{"formula": "HfO2(-111) (monoclinic, hydroxylated, 2.3 terminal OH nm⁻² + 2.3 bridging OH nm⁻²)", "case": "O atom (in CH3O3S; bonded to S; accepting an H bond from O) of the adsorbed product of the step OH* + MeSO3H → O3SMe* + H2O, surface coverage 0.76 nm⁻²", "xc": "r²SCAN on r²SCAN+rVV10 geometries", "remark": "the product may have lower forms", "Bader charge of O (ground state) [e]": -1.35, "Bader charge of O (with the core hole, counting its charge) [e]": -0.75, "adsorbate's gain of Bader electrons with the core hole (which overstates the charge transfer)": 0.14}
{"formula": "α-cristobalite SiO2(101) with 4.9 single silanols per nm²", "case": "surface O atom (bonded to Si, and to Si of the adsorbate; level with the adsorbate-free surface's top heavy atom) beside the adsorbed product of the step O-H* + SiH2I2 → O-SiH2I* + HI, coverage 0.61 per nm²", "xc": "r²SCAN on r²SCAN+rVV10 geometries", "remark": "the product may have lower forms", "Bader charge of O (ground state) [e]": -1.63, "Bader charge of O (with the core hole, counting its charge) [e]": -0.91}
{"formula": "corundum (Al2O3)", "case": "Si dopant on an Al site neighboring a N dopant on an O site, q = 0", "xc": "DFT-r2SCAN", "Bader charge of O (mean over 2 atoms 3.0 Å from the defect's centre) [e]": -1.68, "Bader charge of Al (one atom 3.2 Å from the defect's centre) [e]": 2.51, "Bader charge of O (one atom 3.3 Å from the defect's centre) [e]": -1.68, "Bader charge of O (one atom 3.5 Å from the defect's centre) [e]": -1.68}